## TbAl4 (Imma), (112) surface
DFT-r2SCAN results
γ_surf: 1.25 J m⁻²

## MgAgAs-type PtTiGe
DFT-r2SCAN results
bulk elastic modulus: 167 GPa

## MnPuGe (Pmn2₁, No. 31)
DFT-r2SCAN results
volume: 20.1 Å^3/atom

## TiFe₃Bi₃SrO₁₂ (P1, No. 1)
r2SCAN+U results
volume: 12.4 Å^3/atom

## Sn₇Be₈HfAs₁₆ (I4̄, No. 82), (001) facet
DFT-r2SCAN results
remark: may be polar
γ_surf: 1.02 J m⁻²

## Ta₅HfC₆ (C2/m, No. 12), (101̄) facet
the study of adsorption in HSE06 (starting from r2SCAN's structures) results
ΔE_O* (HSE06): 0.026 eV

## TiMgN₂ (R3̄m, No. 166), (101̄4) facet
DFT-PBEsol results
ionization potential (IP): 4.23 eV

## Ir8As23Se (Pm)
DFT-r2SCAN results
net spin moment: 0.00 Bohr magnetons per atom

## Rh₉WTi₂ (R3m, No. 160), Ir as a dilute alloying solute
DFT-r2SCAN results
enthalpy of dissolution per Ir atom: -0.52 eV
dissolution energy of iridium at saturation: -0.03 eV
relaxation volume of the Ir solute: 0.5 Å³

## Co₁₂SrO₁₉ (P6₃/mmc, No. 194)
DFT-r2SCAN results
G: 104 GPa
Young's modulus: 271 GPa

## SnAg₂Li₆ (P3̄m1, No. 164)
r2SCAN+rVV10 results
ρ: 4.13 g/cm^3
energy above the lowest-energy combination of other phases: 31 meV/atom
atomisation energy per atom: 2.42 eV atom⁻¹
N(E_F): 0.40 per eV per atom

## Al₆Sr₂O₁₁ (Pnnm, No. 58)
DFT-r2SCAN results
enthalpy of formation: -3.33 eV atom⁻¹